DFT results

We ran r2SCAN+U on NiO₄Pt (Cmmm, #65) and found that its principal EFG component Vzz at the Ni site is -0.86 ×10²¹ V/m², its η of the EFG at Ni is 0.24, its magnitude of CQ(Ni) is 3.36 MHz and its max. NQR freq. (Ni) is 1.70 MHz.